Simulation summary

unsupported (101) nanosheet comprising 6 cationic layers of t-HfO2 (P42/nmc), indexed on a 3.6 × 3.6 × 5.2 Å cell, bare, doped with 1 Al for Hf and 1 interstitial H per 45 Å² cell, dopants in the second cation layer by r²SCAN+rVV10 (remark: this method missed its lab check; the doped film is only metastable; the doped film is only metastable with the dopants in the middle) -> Al segregation energy with respect to the middle of the slab (negative values favor segregation) -0.460 eV per Al
unsupported (100) nanosheet comprising 6 cationic layers of orthorhombic Pca21-ZrO2, polar axis c, 1×2 cell, bare, doped with 1 Al for Zr and 1 interstitial H per 51 Å² cell, dopants in the outermost cation layer by r²SCAN on r²SCAN+rVV10 geometries (remark: the same calculation in r2SCAN+rVV10 missed its lab check; the doped film is only metastable; the doped film is only metastable with the dopants in the middle) -> Al segregation energy with respect to the middle of the slab (negative values favor segregation) -1.541 eV per Al